First-principles data

InGaZnO4 (amorphous, low density, 5.24 g/cm³), In atom (neighbours O at 2.05, 2.08, 2.19, 2.19 and 2.20 Å; nearest metal Zn at 3.03 Å; 4.69 Å from the defect) at an O vacancy (charge +1; the missing O was bonded to 2 Ga and 1 Zn; nearest metals Ga at 1.8 Å, Zn at 2.1 Å, Ga at 2.5 Å, In at 3.4 Å and In at 3.7 Å) | r2SCAN meta-GGA (remark: not checked against measurements; a learned potential made the glass; this method's Ga and In couplings were 30 to 70% too small in two measured radicals; the isotropic part lacks core polarization; this form is never the stable one in HSE06) | A_iso(¹¹⁵In) 39.9 MHz | ¹¹⁵In A-tensor principal value (smallest by absolute value) 38.5 MHz | ¹¹⁵In hyperfine coupling tensor principal component (intermediate in magnitude) 39.2 MHz | ¹¹⁵In A-tensor principal value (largest by absolute value) 42.0 MHz